According to HSE06@PBE, SnGeSi₆O₁₆ (No. 5) (ε_biax = -2% in the (010) plane) has a calculated band gap of 5.87 eV. At the PET-OMAD-S+D3(BJ) (machine-learned potential) level, bismuth(III) iodide (BiI₃) (No. 147) ((0001) biaxial strain, ε_∥ = +3.6%, ε_⊥ = 0) shows an energy relative to the unstrained cell of 8.677 meV/atom and a mean in-plane stress, positive in tension of 0.835 GPa.